Si dangling bond (backed by two Si and one Ge) with added F near the interface of HfO2/SiO2 on Si0.5Ge0.5(001) strained to Si, 0.6 Å into Si0.5Ge0.5 from interface 4, bottom Si0.5Ge0.5 (001) face / SiO2 by HSE (remark: one site in one model; the site was built around H, so may be tight; a lower structure may be missing; not checked against measurements) -> binding energy (positive if bound) relative to interstitial F 6.6 Å into the Si0.5Ge0.5 (Fermi level at the VBM of Si0.5Ge0.5) 2.46 eV, binding energy (positive if bound) relative to interstitial F 6.6 Å into the Si0.5Ge0.5 (Fermi level at mid-gap of Si0.5Ge0.5) 2.69 eV, binding energy (positive if bound) relative to interstitial F 6.6 Å into the Si0.5Ge0.5 (Fermi level at the CBM of Si0.5Ge0.5) 1.95 eV